Simulation summary

SiH₂CH₃ on Si-terminated Mo₃Si(110) with 3.7 preadsorbed PF₃ per nm², 1.35 nm² cell
functional: rev-vdW-DF2
remark: this method missed its lab check on clean surfaces; the layer rearranges into a higher form than its reference, and a lower one may exist
E_f [CH₄(g)/SiH₄(g)/H₂(g) reference]: -0.64 eV
shift in adsorption energy vs. the clean surface (positive if weaker): 0.44 eV

amorphous InGaZnO_x (In/Ga/Zn molar ratio 1/2/1), O atom (bonded to 1 Ga and 2 Zn; 3.65 Å from the defect) at an O vacancy holding one H (charge +1; as H on metal; the missing O was bonded to 1 In, 1 Ga and 1 Zn; nearest metals Ga at 1.8 Å, Zn at 2.3 Å, In at 2.6 Å, Ga at 3.2 Å and Zn at 3.3 Å)
functional: HSE06 on r²SCAN geometries
remark: such values missed their lab check; a learned potential made the glass
¹⁷O quadrupolar coupling constant C_Q: 5.37 MHz